[GGA-PBE] Ho2MgSi2 in #127: average volume per atom = 21.4 Å³ per atom
[r2SCAN+rVV10] RaCd2As2 in #139: average volume per atom = 27.0 Å³ per atom
[r²SCAN] Zr6RhSb2 in #189: net magnetization = 0.00 μ_B/atom
[r²SCAN] SrTi2SnO6 in #160: average volume per atom = 12.3 Å³ per atom
[r2SCAN+rVV10] sodium barium orthovanadate in #9: average volume per atom = 16.2 Å³ per atom
[r2SCAN+U] Li3V2O5 in #2: average volume per atom = 8.7 Å³ per atom
[r2SCAN+U+rVV10] cobalt diiodide in #58: maximum altermagnetic spin splitting = 0.34 eV, average altermagnetic spin splitting = 0.070 eV, energy of the lowest non-altermagnetic order relative to the lowest altermagnetic order = 7.9 meV per magnetic atom
[HSE] RbBiMgNiO6 in #149: calculated energy band gap = 3.44 eV
[r²SCAN] AlB2-type vanadium diboride in #191, no spin: ρ = 5.18 g/cc, crystal binding energy relative to isolated atoms = 6.46 eV atom⁻¹, N(EF) = 0.39 per eV per atom [experiment: VB2 (P6/mmm): cohesive energy = 438.2 kcal/mol (derived from the formation enthalpy); VB2 (hexagonal, P6/mmm): density = 5.07 g/cm³ (theoretical (X-ray) density)]
[r²SCAN] VCrSb4 in #125: E_form = 0.02 eV atom⁻¹
[r2SCAN+rVV10] beta-rhenium tetrachloride: current spin polarization P (maximized over direction) = 0.0 %, maximum altermagnetic spin splitting = 0.00 eV, average altermagnetic spin splitting = 0.000 eV, energy of the lowest non-altermagnetic order relative to the lowest altermagnetic order = -5.9 meV per magnetic atom
[PBEsol+DMFT at 600 K with a fixed double counting] V2MoO6 in #136, double counting: fixed, kelvin: 600: spectral weight on magnetic ions normalised to the total at the poorer edge of the DMFT energy gap, assigned 0 if there is no gap or a broad band sets it = 0.0 %
[r²SCAN] Mo3As in #223: E_form = -0.02 eV atom⁻¹
[r²SCAN] BaHgIn in #62: average volume per atom = 31.9 Å³ per atom
[r2SCAN+U] Ca2Fe3O7 in #2: calculated minimum vertical gap between the valence and conduction bands = 0.89 eV
[r²SCAN] YSeS in #14: E_form = -1.87 eV atom⁻¹